rhodium(IV) oxide [#205] / r2SCAN meta-GGA / average Bader volume of Rh 10.5 Å³ / average Bader volume of O 8.9 Å³
sodium lithium titanium sulfide NaLiTiS3 [#11] / r2SCAN meta-GGA / average Bader volume of Na 8.8 Å³ / average Bader volume of Li 3.8 Å³ / average Bader volume of Ti 9.1 Å³ / average Bader volume of S 29.6 Å³
Ba3RhZn2 [Pnma] / r2SCAN meta-GGA / average Bader volume of Ba 35.0 Å³ / average Bader volume of Rh 30.4 Å³ / average Bader volume of Zn 35.2 Å³
HfMn4P2 [P42/mnm] / r2SCAN meta-GGA / average Bader volume of Hf 13.4 Å³ / average Bader volume of Mn 10.9 Å³ / average Bader volume of P 16.6 Å³
ClLaO4W [#62] / r2SCAN meta-GGA / average Bader volume of La 18.6 Å³ / average Bader volume of W 10.1 Å³ / average Bader volume of O 14.0 Å³ / average Bader volume of Cl 27.5 Å³
gadolinium zirconium oxide Gd2ZrO5 [#63] / r2SCAN meta-GGA / average Bader volume of Gd 15.8 Å³ / average Bader volume of Zr 10.8 Å³ / average Bader volume of O 17.3 Å³
HoNi4Au [F-43m] / r2SCAN meta-GGA / average Bader volume of Ho 13.6 Å³ / average Bader volume of Ni 12.2 Å³ / average Bader volume of Au 19.6 Å³
Sr2Cu3Al6 [P-62m] / r2SCAN meta-GGA / average Bader volume of Sr 18.7 Å³ / average Bader volume of Cu 26.1 Å³ / average Bader volume of Al 17.1 Å³
Sr2RhPd3Ge4 [P-4m2] / r2SCAN meta-GGA / average Bader volume of Sr 17.9 Å³ / average Bader volume of Rh 20.8 Å³ / average Bader volume of Pd 21.3 Å³ / average Bader volume of Ge 18.6 Å³
V-Mo-Rh compound V14MoRh [#123] / r2SCAN meta-GGA / average Bader volume of V 12.5 Å³ / average Bader volume of Mo 18.9 Å³ / average Bader volume of Rh 20.1 Å³
ZrCoSn [F-43m] / r2SCAN meta-GGA / average Bader volume of Zr 15.5 Å³ / average Bader volume of Co 17.6 Å³ / average Bader volume of Sn 25.3 Å³
Tm-Ni-Ga compound TmNiGa2 [#63] / r2SCAN meta-GGA / average Bader volume of Tm 15.3 Å³ / average Bader volume of Ni 15.7 Å³ / average Bader volume of Ga 17.4 Å³
titanium vanadium carbide Ti2V2C3 [#12] / r2SCAN meta-GGA / average Bader volume of Ti 9.0 Å³ / average Bader volume of V 10.3 Å³ / average Bader volume of C 12.3 Å³
Mg-Mn-Ir-Ga compound MgMnIr4Ga2 [#123] / r2SCAN meta-GGA / average Bader volume of Mg 4.6 Å³ / average Bader volume of Mn 9.1 Å³ / average Bader volume of Ir 19.3 Å³ / average Bader volume of Ga 10.2 Å³
Au3BrCs6I2 [#12] / r²SCAN+rVV10 / average Bader volume of Cs 41.0 Å³ / average Bader volume of Au 52.0 Å³ / average Bader volume of I 62.0 Å³ / average Bader volume of Br 49.7 Å³
Sc-Zr-Rh compound Sc2ZrRh3 [#123] / r2SCAN meta-GGA / average Bader volume of Sc 10.3 Å³ / average Bader volume of Zr 13.1 Å³ / average Bader volume of Rh 22.8 Å³
yttrium cobalt phosphide Y2CoP [#38] / r2SCAN meta-GGA / average Bader volume of Y 16.4 Å³ / average Bader volume of Co 23.6 Å³ / average Bader volume of P 25.8 Å³
Fe-Co compound FeCo6 [#12] / r2SCAN meta-GGA / average Bader volume of Fe 10.6 Å³ / average Bader volume of Co 11.2 Å³
silver indium fluoride Ag3InF6 [#167] / r2SCAN meta-GGA / average Bader volume of Ag 20.9 Å³ / average Bader volume of In 11.1 Å³ / average Bader volume of F 13.9 Å³
anorthite (CaAl2Si2O8) [P-1] / r2SCAN meta-GGA / average Bader volume of Ca 12.8 Å³ / average Bader volume of Al 3.5 Å³ / average Bader volume of Si 2.8 Å³ / average Bader volume of O 17.7 Å³
Mg-In-Bi compound Mg3InBi [#63] / r²SCAN+rVV10 / average Bader volume of Mg 9.2 Å³ / average Bader volume of In 42.8 Å³ / average Bader volume of Bi 49.8 Å³
Ca2Rh5InGe2 [P4/mbm] / r2SCAN meta-GGA / average Bader volume of Ca 12.4 Å³ / average Bader volume of Rh 20.2 Å³ / average Bader volume of In 17.9 Å³ / average Bader volume of Ge 13.6 Å³
ordered Rb0.5Li0.5TlTe [#26] / r²SCAN+rVV10 / average Bader volume of Rb 29.6 Å³ / average Bader volume of Li 4.4 Å³ / average Bader volume of Tl 33.6 Å³ / average Bader volume of Te 53.4 Å³
potassium silver magnesium chloride K3AgMgCl6 [#166] / r²SCAN+rVV10 / average Bader volume of K 22.0 Å³ / average Bader volume of Ag 20.4 Å³ / average Bader volume of Mg 5.4 Å³ / average Bader volume of Cl 33.4 Å³
Nb2NiGe2 [C2/m] / r2SCAN meta-GGA / average Bader volume of Nb 15.1 Å³ / average Bader volume of Ni 12.6 Å³ / average Bader volume of Ge 16.4 Å³
Ni-Bi compound NiBi4 [#125] / r²SCAN+rVV10 / average Bader volume of Ni 15.1 Å³ / average Bader volume of Bi 29.7 Å³
barium calcium manganese telluride BaCaMnTe3 [#63] / r²SCAN+rVV10 / average Bader volume of Ba 29.1 Å³ / average Bader volume of Ca 14.4 Å³ / average Bader volume of Mn 16.1 Å³ / average Bader volume of Te 46.8 Å³
zirconium bismuth arsenide Zr5BiAs2 [#140] / r2SCAN meta-GGA / average Bader volume of Zr 17.7 Å³ / average Bader volume of Bi 31.8 Å³ / average Bader volume of As 23.2 Å³
C8H6ClN3O2S4 [#2] / r²SCAN+rVV10 / average Bader volume of C 9.0 Å³ / average Bader volume of H 6.3 Å³ / average Bader volume of O 17.0 Å³ / average Bader volume of N 17.8 Å³ / average Bader volume of S 21.0 Å³ / average Bader volume of Cl 29.5 Å³
bismuth platinum telluride BiPt2Te3 [#164] / r²SCAN+rVV10 / average Bader volume of Bi 26.2 Å³ / average Bader volume of Pt 21.9 Å³ / average Bader volume of Te 27.4 Å³
strontium gallium arsenide SrGa2As2 [#10] / r2SCAN meta-GGA / average Bader volume of Sr 19.8 Å³ / average Bader volume of Ga 18.8 Å³ / average Bader volume of As 32.3 Å³
rubidium copper manganese chloride Rb3CuMn2Cl9 [#12] / r²SCAN+U / average Bader volume of Rb 27.2 Å³ / average Bader volume of Cu 11.0 Å³ / average Bader volume of Mn 11.0 Å³ / average Bader volume of Cl 29.1 Å³